Simulation summary

Task: estimate the r2SCAN result for a (1 1 0)-oriented surface of orthorhombic AgHg2BS4 in Pmn2_1 (BS-terminated, with S beneath, from the bulk band edges).
Answer: CBM depth below vacuum 4.98 eV

Task: estimate the HSE06 result for a (1 0 1)-oriented surface of orthorhombic BaCo(SeO3)2 in Pnma (Co-terminated, with O, 2 O and Se beneath, from the bulk band edges).
Answer: CBM depth below vacuum 2.29 eV

Task: estimate the HSE06 result for the (100) surface of TaVO5 in Pnma (ending in O over V, from the bulk band edges).
Answer: CBM depth below vacuum 5.93 eV

Q: What does r2SCAN give for a (1 1 0)-oriented surface of monoclinic ScGaO3 in C2/c (O-terminated, with Sc beneath, from the bulk band edges)?
A: The VBM depth below vacuum is 7.04 eV.

Q: What does r²SCAN+U+rVV10 give for a (1 1 0)-oriented surface of tetragonal Cs3CoCl5 in I4/mcm (Cs-terminated, with 2 Cl beneath, from the bulk band edges)?
A: The VBM depth below vacuum is 6.05 eV.

Q: What does r2SCAN give for a (1 1 0)-oriented surface of monoclinic BiO2 in C2/c (terminated by a half-occupied layer of Bi, with O beneath)?
A: The surface formation energy is 0.65 J/m^2.

Q: What does r2SCAN give for a (0 1 1)-oriented surface of orthorhombic Y3Cu4Sn4 in Immm (YCu-terminated, with Sn beneath)?
A: The E_vac − EF is 3.96 eV.

Q: What does HSE06 give for the point defect N_Te in monoclinic CaAgSbTe3 in P2_1/m (on the 2e position, fractional coordinates 0.58, 0.25, 0.34)?
A: The acceptor level (−1/0) above Ev is 0.00 eV and the acceptor level (−1/0) below Ec is 1.22 eV.

Q: What does HSE06 give for the point defect Ir_Zr in t-ZrO2?
A: The ZPL position for hole capture by a center of charge -1 is 3.24 eV, the Franck–Condon shift for hole capture at charge -1 is 0.88 eV, the average phonon energy for hole capture in charge state -1 is 77 meV, the classical hole capture barrier from the configuration coordinate diagram (initial charge -1) is 1.59 eV, the Eem (radiative h⁺ capture, initial charge -1) is 2.36 eV and the full width at half maximum of the emission band at 300 K for hole capture at charge -1 is 0.64 eV.

Task: estimate the r2SCAN result for the (001) surface of SrPt2S4 in P21/m (ending in half a plane of Sr2S2 over S).
Answer: average surface stress (fxx + fyy)/2 (positive in tension) 0.0 N/m

Task: estimate the r2SCAN result for a (10-10)-oriented surface of h-ZrRuP (Zr-terminated, with P beneath).
Answer: change in distance of the outermost Zr atoms from the slab midplane on relaxation -0.18 Å

Task: estimate the HSE06 result for the point defect B_C in orthorhombic Si2(CN2)N2 in Aea2 (remark: further charges may be stable).
Answer: zero-phonon energy for electron capture at a centre of charge 0 4.15 eV, reorganization energy for electron capture by the q = 0 defect 0.68 eV, average phonon energy ⟨ħω⟩ for electron trapping at a defect of charge 0 106 meV, HR factor S, lower limit (e⁻ capture, charge state 0) 6.4, classical barrier for nonradiative electron capture in the 0 charge state 4.37 eV and free-to-bound emission peak (radiative electron capture, initial q = 0) 3.46 eV

Task: estimate the r2SCAN result for the (20-1) surface of Cu2HgSnTeS3 in Cm (ending in Cu2TeS over HgS2 and, on the other side, ending in Sn over HgS2).
Answer: avg. surface energy γs 0.38 J/m^2 and average of the principal surface stresses (mean of both faces, tension positive) 1.0 N/m

Task: estimate the HSE06 result for the point defect N_Te in tetragonal In2TeSe2 in I4_1md.
Answer: acceptor level (−1/0) above Ev 1.46 eV and acceptor level (−1/0) below Ec 0.75 eV

Task: estimate the DD-RSH-CAM result for the point defect N_O in trigonal BiB2O4F in P3_2 (site 3a: 0.15 0.35 0.6).
Answer: donor level (0/+1) above Ev 1.49 eV, donor level (0/+1) below Ec 5.91 eV, acceptor level (−1/0) above Ev 3.13 eV and acceptor level (−1/0) below Ec 4.27 eV

Task: estimate the r2SCAN result for the random-alloy phase of Zn0.367Mg0.633SiAs2 in I-42d.
Answer: mixing energy 8.8 meV/atom, mixing enthalpy interaction parameter 0.152 eV per shared site, calculated density 3.98 g/cm3 and excess volume over the linear Vegard interpolation between end members 0.1 %

Q: What does r²SCAN+rVV10 with HSE06 band edges give for the point defect Li_Zn in orthorhombic ordered Hg0.5Zn0.5Se in Pna2_1 (under the most favorable growth conditions for the defect)?
A: The formation energy with the Fermi level at midgap is 0.28 eV.

Task: estimate the r2SCAN result for a (0 1 0)-oriented surface of monoclinic Tm2Mo3Si4 in P2_1/c (TmMo-terminated, with Si beneath).
Answer: surface formation energy 2.24 J/m^2

Task: estimate the r2SCAN result for the (110) surface of ErFe4Al8 in I4/mmm (ending in half a plane of Fe over 2 Al) (remark: 4f moments left out).
Answer: local magnetic moment of the topmost Fe atoms 2.75 μB

Q: What does r2SCAN give for a (1 0 1)-oriented surface of tetragonal Ba3Gd2O7 in I4/mmm (terminated by a half-occupied layer of Ba, with O beneath)?
A: The average surface stress (fxx + fyy)/2 (positive in tension) is -0.3 N/m.

Q: What does r2SCAN give for a (1 1 0)-oriented surface of orthorhombic Zr4CN in Imma (Zr4CN-terminated, with Zr4CN beneath)?
A: The average surface stress (fxx + fyy)/2 (positive in tension) is 2.4 N/m.

Task: estimate the r²SCAN with HSE06 band edges result for interstitial H in chalcopyrite MgSiAs2 in I-42d (in the growth that favours it most).
Answer: defect formation energy ΔHD,q (q = +1, EF = EV) 0.79 eV and defect formation energy ΔHD,q (q = -1, EF = EV) 2.89 eV

Task: estimate the r2SCAN result for a (0001)-oriented surface of hexagonal Mn5Ge3 in P6_3/mcm (terminated by a half-occupied layer of Mn, with Mn3Ge3 beneath).
Answer: surface formation energy 1.11 J/m^2

Q: What does HSE06 give for the (001) surface of RuGa2 in Fddd (ending in RuGa2 over RuGa2, from the bulk band edges)?
A: The CBM depth below vacuum is 3.43 eV.

Task: estimate the HSE06 result for a (1 0 0)-oriented surface of orthorhombic BaTi2O5 in Pnma (Ba-terminated, with O and O beneath, from the bulk band edges).
Answer: CBM depth below vacuum 1.14 eV

Task: estimate the r²SCAN with HSE06 band edges result for Ni on Al's site in AgAlSeS in Cc (in the growth that favours it most) (remark: further charges may be stable).
Answer: defect formation energy ΔHD,q (q = 0, EF = EV) 1.00 eV, defect formation energy ΔHD,q (q = -1, EF = EV) 2.16 eV and defect formation energy ΔHD,q (q = -2, EF = EV) 4.93 eV

Task: estimate the r2SCAN result for a (0 0 1)-oriented surface of tetragonal CaZn2Si2 in I4/mmm (terminated by a half-occupied layer of Ca, with Si beneath).
Answer: E_vac − EF 3.38 eV

Task: estimate the DD-RSH-CAM result for the point defect V_O in trigonal Mg2ZnO3 in P-3m1 (crystallographic site 2d, x/a = 1/3, y/b = 2/3, z/c = 0.83) (remark: further charges may be stable).
Answer: double donor level (+1/+2) above Ev 3.77 eV, double donor level (+1/+2) below Ec 2.95 eV, donor level (0/+1) above Ev 4.21 eV and donor level (0/+1) below Ec 2.50 eV

Task: estimate the r2SCAN result for the (001) surface of Ba8IrPtAu2 in P2/m (ending in 2 Ba over 2 Ba and IrPt and, on the other side, ending in 2 Au over 2 Ba).
Answer: avg. surface energy γs 0.49 J/m^2 and average of the principal surface stresses (mean of both faces, tension positive) 0.0 N/m

Q: What does r²SCAN with HSE06 band edges give for the point defect V_O in monoclinic Sr4Cu2O7 in P2_1/c (on the 4e position, fractional coordinates 0.0, 0.51, 0.77) (remark: further charges may be stable)?
A: The number of unpaired electrons in the +1 charge state is 1 and the number of unpaired electrons in the 0 charge state is 0.00.

Q: What does r²SCAN+rVV10 give for a (0 0 1)-oriented surface of triclinic C6H18MnN4Se3Sn in P-1 (H-terminated, with 2 H beneath)?
A: The local magnetic moment of the topmost Mn atoms is 4.16 μB.

Q: What does r²SCAN+rVV10 with HSE06 band edges give for the point defect Al_Zn in orthorhombic ordered Mg0.5Zn0.5Se in Pna2_1 (under the most favorable growth conditions for the defect)?
A: The formation energy with the Fermi level at midgap is -0.33 eV.